InAl2GaBAs5 [Cm] by r²SCAN+SOC → volume per atom 22 Å^3/atom
cubic BAs [F-43m, no. 216], +1% biaxial strain parallel to (110) by DFT (LDA) → E_strained − E_unstrained 2.977 meV per atom, half-trace of the in-plane stress tensor (compression negative) 3.639 GPa
CuNiSn4 [P4/mmm, no. 123] by DFT-PBEsol → ΔE_f -0.1 eV atom⁻¹
AuAs [I4/mmm, no. 139] by optB88-vdW → theoretical electronic band gap 0.0 eV
Sn5GeC4 [Imm2, no. 44] by AM05 → density of states N(E) averaged over approximately E_F ± 0.4 eV 0.141 states/eV per atom
Ga6P5Sb [P3m1, no. 156] by DFT-PBEsol (remark: without LO-TO splitting) → top zone-centre optical mode 371 1/cm
Sn5GeSi3C3 [Cm], -1% biaxial strain in the (010) plane by DFT-r2SCAN → density of states N(E) averaged over approximately E_F ± 0.4 eV 0.084 states/eV per atom, E_strained − E_unstrained 2.554 meV per atom, half-trace of the in-plane stress tensor (compression negative) -2.016 GPa
Cu2HgPbS4 [I-42m, no. 121], -1% biaxial strain parallel to (001) by PET-OMat-S (machine-learned potential) → E_strained − E_unstrained 0.742 meV per atom, half-trace of the in-plane stress tensor (compression negative) -0.539 GPa
LiAgIn2 [Fm-3m, no. 225] by DFT-r2SCAN → crystal density 7.239 g/cm^3, avg. NN distance r_NN 2.949 Å, lattice constant a 6.812 Å, average distance from the Ag site to its 8 nearest neighbors 2.949 Å
CdSnSeTe [R3m, no. 160] by DFT-PBEsol → hole conductivity effective mass (directional harmonic mean) 0.311 m_0
AcAgOSe [P4/nmm, no. 129] by DFT-PBEsol (remark: without LO-TO splitting) → top zone-centre optical mode 417 1/cm
MnSn4 [Im-3m, no. 229] by DFT-PBEsol → incompressibility 56 GPa